- HfTiS6 in Pm: vdW-DF-C09 (remark: doubtful: it includes the strain energy of another functional's geometry) energy of mixing from HfS3 and TiS3 in the P21/m structure 10.06 meV/atom